DFT results

Calculations on a single Cr atom adsorbed at the B step edge (triangular microfacet) of Au(111) with GGA-PBEsol (remark: the same calculation in r2SCAN+rVV10 missed its lab check on metal adatoms) yield an atomic adsorption energy at the ascending step edge, relative to the free atom (negative if bound) of -3.464 eV.
With RPBE, we obtain for a single Nb atom adsorbed at the B step edge (triangular microfacet) of Pt(111) (remark: the same calculation in r2SCAN+rVV10 missed its lab check on metal adatoms; the adatom is metastable, as it's lower once it enters or rearranges the surface; the program warned about an electronic state) an atomic adsorption energy at the ascending step edge, relative to the free atom (negative if bound) of -7.374 eV.
Calculations on W/Rh(100), single adatom at a close-packed step with r2SCAN+rVV10 (remark: this method missed its lab check on metal adatoms; the adatom is metastable, as it's lower once it enters or rearranges the surface; the program warned about an electronic state; the slab's magnetism may be an artefact) yield an atomic adsorption energy at the ascending step edge, relative to the free atom (negative if bound) of -7.951 eV.
Calculations on a single Hf atom adsorbed at the B step edge (triangular microfacet) of Cu(111) with RPBE (remark: the same calculation in r2SCAN+rVV10 missed its lab check on metal adatoms; the adatom is metastable, as it's lower once it enters or rearranges the surface) yield an atomic adsorption energy at the ascending step edge, relative to the free atom (negative if bound) of -4.760 eV.
With r2SCAN+rVV10, we obtain for a single Sn adatom at a close-packed step of fcc Co(100) (remark: this method missed its lab check on metal adatoms) an atomic adsorption energy at the ascending step edge, relative to the free atom (negative if bound) of -4.889 eV.
Calculations on a single Co atom adsorbed at the B step edge (triangular microfacet) of Ru(0001) with RPBE (remark: the same calculation in r2SCAN+rVV10 missed its lab check on metal adatoms) yield an atomic adsorption energy at the ascending step edge, relative to the free atom (negative if bound) of -3.942 eV.
Calculations on W/Ta(110), single adatom at a close-packed step with RPBE (remark: the same calculation in r2SCAN+rVV10 missed its lab check on metal adatoms) yield an atomic adsorption energy at the ascending step edge, relative to the free atom (negative if bound) of -6.955 eV.
With GGA-PBEsol, we obtain for a single Rh adatom at an A step (with a square microfacet) of Re(0001) (remark: the same calculation in r2SCAN+rVV10 missed its lab check on metal adatoms) an atomic adsorption energy at the ascending step edge, relative to the free atom (negative if bound) of -7.574 eV.
Calculations on Bi/W(110), single adatom at a close-packed step with r2SCAN+rVV10 (remark: this method missed its lab check on metal adatoms; the slab's magnetism may be an artefact) yield an atomic adsorption energy at the ascending step edge, relative to the free atom (negative if bound) of -4.872 eV.
Calculations on a single Ni atom adsorbed at the B step edge (triangular microfacet) of Hf(0001) with GGA-PBEsol (remark: the same calculation in r2SCAN+rVV10 missed its lab check on metal adatoms) yield an atomic adsorption energy at the ascending step edge, relative to the free atom (negative if bound) of -6.088 eV.
Calculations on a single Ag atom adsorbed at the B step edge (triangular microfacet) of Pd(111) with RPBE (remark: the same calculation in r2SCAN+rVV10 missed its lab check on metal adatoms; the slab's magnetism may be an artefact) yield an atomic adsorption energy at the ascending step edge, relative to the free atom (negative if bound) of -2.267 eV.
With RPBE, we obtain for a single Rh adatom at an A step (with a square microfacet) of Al(111) (remark: the same calculation in r2SCAN+rVV10 missed its lab check on metal adatoms; the adatom is metastable, as it's lower once it enters or rearranges the surface) an atomic adsorption energy at the ascending step edge, relative to the free atom (negative if bound) of -6.229 eV.
Calculations on a single Cu atom adsorbed at the B step edge (triangular microfacet) of Zn(0001) with r2SCAN+rVV10 (remark: this method missed its lab check on metal adatoms) yield an atomic adsorption energy at the ascending step edge, relative to the free atom (negative if bound) of -3.557 eV.
Calculations on a single W atom adsorbed at the B step edge (triangular microfacet) of Mg(0001) with RPBE (remark: the same calculation in r2SCAN+rVV10 missed its lab check on metal adatoms; the adatom is metastable, as it's lower once it enters or rearranges the surface; functionals disagree on its spin) yield an atomic adsorption energy at the ascending step edge, relative to the free atom (negative if bound) of -3.101 eV.
With r2SCAN+rVV10, we obtain for a single Bi adatom at a type-A step edge (square microfacet) of Ir(111) (remark: this method missed its lab check on metal adatoms) an atomic adsorption energy at the ascending step edge, relative to the free atom (negative if bound) of -5.456 eV.
With RPBE, we obtain for a single Co adatom at a close-packed step of Ag(100) (remark: the same calculation in r2SCAN+rVV10 missed its lab check on metal adatoms) an atomic adsorption energy at the ascending step edge, relative to the free atom (negative if bound) of -2.378 eV.
Calculations on a single Sb adatom at a type-A step edge (square microfacet) of Ni(111) with r2SCAN+rVV10 (remark: not checked against measurements) yield an atomic adsorption energy at the ascending step edge, relative to the free atom (negative if bound) of -4.961 eV.